DFT results

Compound & Symmetry & System & Method & Remark & Result & experiment \\
\hline
BaSrSbVO$_{6}$ & Pm, #6 & - & DFT-PBE & - & net magnetic moment μ 0.07 μB/atom & - \\
LiSbSe$_{2}$(010) surface & P2$_{1}$/m, #11 & film thickness 17.2 Å & HSE06@PBE & doubtful: the step to a band edge, which was taken from another method's bands, may not hold here & calculated E$_{gap}$ 0.73 eV & - \\
wurtzite magnesium telluride & - & - & GLLB-SC & - & calculated E$_{gap}$ 4.57 eV & band gap = 3.49 eV (β, wurtzite, direct) \\
Li (elemental lithium) & Im-3m, #229 & V$_{\mathrm{Li}}^{0}$ center, 54-atom supercell, referenced to the pure elements & DFT-PBE & - & defect formation enthalpy ΔH$_{f}$ 0.56 eV & Li (bcc, Im-3m): vacancy formation energy = 0.48 eV \\
Mo2SSe2Te & P21/m & - & r2SCAN+D3(BJ) & - & average layer spacing d$_{avg}$ 6.766 Å & - \\
Ru$_{2}$CoNiAl$_{4}$ & R-3m, #166 & V$_{\mathrm{Al}}^{0}$ center (8-fold site), 32-atom supercell, referenced to the pure elements & DFT-PBEsol & - & defect formation enthalpy ΔH$_{f}$ 3.70 eV & - \\
Ru$_{4}$CoNiAl$_{6}$(010) surface & Cmmm, #65 & film thickness 12.4 Å & DFT-PBEsol & - & nearest-neighbor distance averaged over all atoms 2.509 Å; film thickness measured between the outermost atomic centers 10.26 Å; shortest nearest-neighbor distance 2.481 Å & - \\
La$_{2}$Al$_{2}$I & P6$_{3}$/mmc, #194 & V$_{\mathrm{I}}^{0}$ center, periodic cell with 40 atoms & DFT-PBEsol & - & density of electronic states g(E) within roughly 0.4 eV on either side of the Fermi level 0.561 states/eV per atom & - \\
LaYO3 & P-3m1 & - & B3LYP & - & calculated max. energy gap near E$_{F}$ 5.888 eV; calculated electronic gap between occupied and empty levels 5.888 eV & - \\
WMo$_{2}$S$_{6}$ & Cm, #8 & V$_{\mathrm{S}}^{0}$ center (site 5 of 6), 27-atom supercell, referenced to the pure elements & PBE+D3(BJ) & - & defect formation enthalpy ΔH$_{f}$ 3.24 eV & - \\
ZnSiO$_{3}$ (zinc metasilicate) & C2/m, #12 & - & HSE06@PBE & - & calculated direct band gap 4.551 eV & - \\
ordered ZnGe$_{0.5}$Si$_{0.5}$N$_{2}$ & Pc, #7 & Ge$_{\mathrm{Zn}}^{0}$ center (site 2 of 2), periodic cell with 32 atoms & DFT-PBEsol & - & average outward movement of the atoms coordinating the defect site 0.156 Å; maximum atomic displacement in the host lattice 0.390 Å & - \\